[r²SCAN+rVV10] tetragonal calcium gold bismuth oxide (Ca4AuBiO) (#107): ε″ (interband, 0.5 eV) = 18, ε″ (interband, 0.75 eV) = 21, ε″ (interband, 1 eV) = 18, ε″ (interband, 1.25 eV) = 8.1, ε″ (interband, 1.5 eV) = 2.7, ε″ (interband, 2 eV) = 3.3
[DFT (r2SCAN)] Ca2Ir5SnSi2 (P4/mbm): ε″ (interband, 3 eV) = 10, ε″ (interband, 5 eV) = 8.6
[DFT (r2SCAN)] orthorhombic Y6Au2Zn intermetallic (#71): ε″ (interband, 0.5 eV) = 67, ε″ (interband, 0.75 eV) = 51, ε″ (interband, 1 eV) = 38, ε″ (interband, 1.25 eV) = 29, ε″ (interband, 1.5 eV) = 24, ε″ (interband, 2 eV) = 16
[DFT (r2SCAN)] tetragonal Y2IrGa intermetallic (#123): ε″ (interband, 3 eV) = 14, ε″ (interband, 5 eV) = 8.5
[DFT (r2SCAN)] hexagonal hafnium tin sulfide (Hf5Sn3S) (#193): ε″ (interband, 3 eV) = 14, ε″ (interband, 5 eV) = 12
[DFT (r2SCAN)] orthorhombic Pd2GeSb (#26): ε″ (interband, 0.5 eV) = 68, ε″ (interband, 0.75 eV) = 40, ε″ (interband, 1 eV) = 32, ε″ (interband, 1.25 eV) = 24, ε″ (interband, 1.5 eV) = 20, ε″ (interband, 2 eV) = 17
[DFT (r2SCAN)] hexagonal neodymium nickel phosphide (Nd2Ni12P7) (#174): ε″ (interband, 0.5 eV) = 92, ε″ (interband, 0.75 eV) = 53, ε″ (interband, 1 eV) = 42, ε″ (interband, 1.25 eV) = 30, ε″ (interband, 1.5 eV) = 20, ε″ (interband, 2 eV) = 14
[DFT (r2SCAN)] hexagonal thorium gold silicide (Th2AuSi3) (#187): ε″ (interband, 0.5 eV) = 53, ε″ (interband, 0.75 eV) = 38, ε″ (interband, 1 eV) = 30, ε″ (interband, 1.25 eV) = 32, ε″ (interband, 1.5 eV) = 27, ε″ (interband, 2 eV) = 23
[DFT (r2SCAN)] tetragonal Y2Pd2Ag intermetallic (#127): ε″ (interband, 3 eV) = 9.9, ε″ (interband, 5 eV) = 5.7
[DFT (r2SCAN)] orthorhombic Ca5CuAu2 intermetallic (#55): ε″ (interband, 0.5 eV) = 67, ε″ (interband, 0.75 eV) = 36, ε″ (interband, 1 eV) = 28, ε″ (interband, 1.25 eV) = 30, ε″ (interband, 1.5 eV) = 23, ε″ (interband, 2 eV) = 9.3
[DFT (r2SCAN)] Cr2Mn3Ga (P4/mmm): ε″ (interband, 3 eV) = 16, ε″ (interband, 5 eV) = 10
[DFT (r2SCAN)] orthorhombic Sr2IrPdIn4 intermetallic (#38): ε″ (interband, 3 eV) = 11, ε″ (interband, 5 eV) = 4.6
[DFT (r2SCAN)] tetragonal La2Pt6SiB (#107): ε″ (interband, 3 eV) = 14, ε″ (interband, 5 eV) = 6.8
[DFT (r2SCAN)] tetragonal Ta2MnCo9 intermetallic (#123): ε″ (interband, 3 eV) = 23, ε″ (interband, 5 eV) = 8.2
[DFT (r2SCAN)] tetragonal CaPd12Bi3 intermetallic (#123): ε″ (interband, 0.5 eV) = 68, ε″ (interband, 0.75 eV) = 61, ε″ (interband, 1 eV) = 40, ε″ (interband, 1.25 eV) = 31, ε″ (interband, 1.5 eV) = 30, ε″ (interband, 2 eV) = 34
[DFT (r2SCAN)] Hf4C2O (C2/m): ε″ (interband, 0.5 eV) = 23, ε″ (interband, 0.75 eV) = 25, ε″ (interband, 1 eV) = 20, ε″ (interband, 1.25 eV) = 16, ε″ (interband, 1.5 eV) = 17, ε″ (interband, 2 eV) = 16